Calculated properties

[r2SCAN meta-GGA] YAuGeS3 (Pnma), at 300 K: percentage ratio of third-order to harmonic forces under classical thermal sampling = 21, percentage contribution of four-phonon processes to the scattering of heat-carrying phonons = 24, percentage contribution of tunneling to thermal conductivity = 36
[r2SCAN meta-GGA] hydrogen hexatitanate (No. 12): static relative permittivity = 20.8
[HSE06 with spin–orbit coupling] AcOCl (P4/nmm), holes: thermoelectric power at 900 K and a carrier density of 1e+18 cm⁻³ = 867 μV K⁻¹, thermoelectric power at 900 K and a carrier density of 1e+19 cm⁻³ = 668 μV K⁻¹, thermoelectric power at 900 K and a carrier density of 1e+20 cm⁻³ = 470 μV K⁻¹, thermoelectric power at 900 K and a carrier density of 1e+21 cm⁻³ = 270 μV K⁻¹
[r2SCAN with spin–orbit coupling] chalcopyrite lithium indium telluride: 900 K intrinsic carrier concentration = 1.6e+15 per cm³
[r2SCAN with spin–orbit coupling] Zn2InO2(PO4) (No. 15), holes: (S²σ/τ)_max at T = 300 K = 17 ×10¹⁰ W/(m K² s), (S²σ/τ)_max at T = 600 K = 26 ×10¹⁰ W/(m K² s), (S²σ/τ)_max at T = 900 K = 29 ×10¹⁰ W/(m K² s)
[HSE06 hybrid DFT] Ho2O2(SO4) (C2/c), electrons: (S²σ/τ)_max at T = 300 K = 5.1 ×10¹⁰ W/(m K² s), (S²σ/τ)_max at T = 600 K = 14 ×10¹⁰ W/(m K² s), (S²σ/τ)_max at T = 900 K = 22 ×10¹⁰ W/(m K² s)
[r2SCAN+U] Ba3MnHf2O9 (P-3m1), at 300 K: percentage ratio of third-order to harmonic forces under classical thermal sampling = 13, percentage contribution of four-phonon processes to the scattering of heat-carrying phonons = 5, percentage contribution of tunneling to thermal conductivity = 5
[r2SCAN with spin–orbit coupling] BPSe4 (No. 82), holes: thermoelectric power at 300 K and a carrier density of 1e+18 cm⁻³ = 409 μV K⁻¹, thermoelectric power at 300 K and a carrier density of 1e+19 cm⁻³ = 218 μV K⁻¹, thermoelectric power at 300 K and a carrier density of 1e+20 cm⁻³ = 80 μV K⁻¹, thermoelectric power at 300 K and a carrier density of 1e+21 cm⁻³ = 66 μV K⁻¹
[HSE06 with spin–orbit coupling] LiYSiO4 (P21/c), holes: thermoelectric power at 900 K and a carrier density of 1e+18 cm⁻³ = 807 μV K⁻¹, thermoelectric power at 900 K and a carrier density of 1e+19 cm⁻³ = 609 μV K⁻¹, thermoelectric power at 900 K and a carrier density of 1e+20 cm⁻³ = 411 μV K⁻¹, thermoelectric power at 900 K and a carrier density of 1e+21 cm⁻³ = 223 μV K⁻¹
[r2SCAN meta-GGA] Sr2YMnS5 (No. 36), at 300 K: 50% quantile of the κL-weighted phonon frequency distribution = 44 cm^-1, 90% quantile of the κL-weighted phonon frequency distribution = 123 cm^-1
[r2SCAN+U and HSE06] sodium hexachlorotitanate(III) (No. 14): clamped-ion dielectric permittivity ε(∞) = 2.82, phonon contribution to the static permittivity = 6.36, refractive index = 1.68, birefringence Δn = 0.017, reflectivity below the band gap = 0.064, αel = 20.7 Å³ per formula unit
[r2SCAN+U] Co3In2O8 (No. 12): closest Co–O contact distance = 1.85 angstrom, closest In–O contact distance = 2.11 angstrom
[r2SCAN with spin–orbit coupling] W2MoSe4S2 (No. 156) (remark: The undoped crystal's own electrons and holes change the coefficient by 10 μV/K or more up to 10¹⁸ per cm³ at 600 K and up to 10¹⁹ at 900 K, and the second set's often at heavier doping and lower temperature too. Those values, of which some even have their sign reversed, hang on the gap, and on giving electrons and holes the same relaxation time. r2SCAN usually makes a gap too narrow. HSE06 gives these bands a gap of 0.84 eV): intrinsic a-axis conductivity per unit relaxation time (σa/τ) at T = 300 K = 2e-05 ×10¹⁸ per Ω m s, intrinsic a-axis conductivity per unit relaxation time (σa/τ) at T = 600 K = 0.019 ×10¹⁸ per Ω m s, intrinsic a-axis conductivity per unit relaxation time (σa/τ) at T = 900 K = 0.23 ×10¹⁸ per Ω m s
[HSE06 with spin–orbit coupling] ZnInGaTe4 (No. 82): Sa (undoped, 900 K) = -386 μV K⁻¹, Seebeck coefficient Sc of the undoped material at 900 K = -109 μV K⁻¹
[r2SCAN+rVV10] CdInSbS (R3m), at 600 K: 50% quantile of the κL-weighted phonon frequency distribution = 28 cm^-1, 90% quantile of the κL-weighted phonon frequency distribution = 60 cm^-1
[r2SCAN meta-GGA] Sr3TaO6 (P21/c) (remark: In frozen waves, with the same functional and other k-points, the mode nearest to the one at 160i cm⁻¹ lies at 142i, so that frequency is doubtful; In frozen waves, with the same functional and other k-points, the mode nearest to the one at 105i cm⁻¹ lies at 121i, so that frequency is doubtful; In frozen waves, with the same functional and other k-points, the mode nearest to the one at 100i cm⁻¹ lies at 85i, so that frequency is doubtful): bulk modulus B = 106 GPa
[r2SCAN meta-GGA] Ti7VN8 (Fm-3m), N 1s core level, reference: TiN, in space group 225: electron binding energy with the Fermi level taken as zero = 397.14 eV, XPS chemical shift = -0.03 eV, ΔBE (initial-state contribution) = -0.03 eV, core-level shift due to final-state effects = 0.00 eV
[r2SCAN meta-GGA] cubic magnesium germanide, at 300 K: lattice component of thermal conductivity (κl) = 10 W/m-K, lattice thermal conductivity without isotope scattering = 11 W/m-K, lattice thermal conductivity at a grain size of 100 nm = 7.2 W/m-K, thermal diffusivity of the lattice = 5.6 mm²/s, isochoric volumetric heat capacity = 1.78 MJ/(m³ K), heat-capacity-weighted phonon–phonon linewidth in per cent of frequency = 1.2; vs experimental value: thermal conductivity = 0.1 W/(cm K) (298 K, modulated Angström method)
[r2SCAN meta-GGA] Ba2LaAsO6 (Fm-3m), at 300 K: heat-carrier mean free path (median) = 7.3 nm, median group velocity of heat-carrying phonons = 2.6 km s⁻¹, median relaxation time of heat-carrying phonons = 4.0 ps
[r2SCAN meta-GGA] NbPt2 (No. 71), at 300 K: percentage ratio of third-order to harmonic forces under classical thermal sampling = 15, percentage contribution of four-phonon processes to the scattering of heat-carrying phonons = 10, percentage contribution of tunneling to thermal conductivity = 1
[r2SCAN+U] mullite-type Bi2Fe4O9: percent a-axis strain at 1% volumetric strain = 0.51, Δb/b (%) per 1% ΔV/V = 0.27, percent c-axis strain at 1% volumetric strain = 0.22
[r2SCAN meta-GGA] sillenite-type bismuth silicon oxide: isochoric specific heat capacity (298 K) = 0.237 J/(g K)
[r2SCAN meta-GGA] AlAm2TaO6 (I4/m) (remark: has imaginary modes; without LO-TO splitting): highest phonon wavenumber at q = 0 (without LO–TO splitting) = 797 cm^-1
[r2SCAN meta-GGA] RbLiHfS3 (No. 63), at 600 K: median vg of heat-carrying phonons along the κ_max direction = 2.0 km s⁻¹, median relaxation time τ of the heat carriers in the direction of maximum thermal conductivity = 3.7 ps
[r2SCAN with spin–orbit coupling] bismuth triiodide (No. 162), electrons: thermoelectric power at 600 K and a carrier density of 1e+18 cm⁻³ = -470 μV K⁻¹, thermoelectric power at 600 K and a carrier density of 1e+19 cm⁻³ = -277 μV K⁻¹, thermoelectric power at 600 K and a carrier density of 1e+20 cm⁻³ = -119 μV K⁻¹, thermoelectric power at 600 K and a carrier density of 1e+21 cm⁻³ = -54 μV K⁻¹
[r2SCAN meta-GGA] cubic perovskite lithium barium fluoride: E_hull = 0.0 meV/atom, cohesion energy = 5.05 eV/atom, density = 5.29 g/cc; vs experimental value: density = 5.24 g/cm³ (single crystal)
[r2SCAN meta-GGA] Cu2FeSnS4 (I-42m): dν/dP of the highest-wavenumber mode = 6.4 cm-1/GPa, Gruneisen parameter of the highest phonon mode = 1.46, smallest Gruneisen parameter of phonon modes at 50 cm-1 and above = -0.8, bulk modulus B = 76 GPa
[r2SCAN meta-GGA] tetragonal YLF, at 300 K: percentage ratio of third-order to harmonic forces under classical thermal sampling = 18, percentage contribution of four-phonon processes to the scattering of heat-carrying phonons = 7, percentage contribution of tunneling to thermal conductivity = 9
[r2SCAN with spin–orbit coupling] LaBiO4 (No. 15), electrons: thermoelectric power at 600 K and a carrier density of 1e+18 cm⁻³ = -484 μV K⁻¹, thermoelectric power at 600 K and a carrier density of 1e+19 cm⁻³ = -289 μV K⁻¹, thermoelectric power at 600 K and a carrier density of 1e+20 cm⁻³ = -121 μV K⁻¹
[r2SCAN meta-GGA] ilmenite NaBiO3 (R-3), at 300 K: lattice component of thermal conductivity (κl) = 5.2 W/m-K, lattice thermal conductivity without isotope scattering = 5.2 W/m-K, lattice thermal conductivity at a grain size of 100 nm = 3.4 W/m-K, thermal diffusivity of the lattice = 2.2 mm²/s, isochoric volumetric heat capacity = 2.35 MJ/(m³ K), heat-capacity-weighted phonon–phonon linewidth in per cent of frequency = 2.1
[r2SCAN+rVV10] KSmTe2 (R-3m) (remark: without LO-TO splitting): highest phonon wavenumber at q = 0 (without LO–TO splitting) = 152 cm^-1
[r2SCAN meta-GGA] Mg3Ta2Al18 (No. 227): average linear thermal expansion coefficient at 100 K = 7.3 ppm/°C, average linear thermal expansion coefficient at 200 K = 11.9 ppm/°C, average linear thermal expansion coefficient at 300 K = 13.3 ppm/°C, average linear thermal expansion coefficient at 400 K = 13.9 ppm/°C, average linear thermal expansion coefficient at 500 K = 14.2 ppm/°C, average linear thermal expansion coefficient at 700 K = 14.5 ppm/°C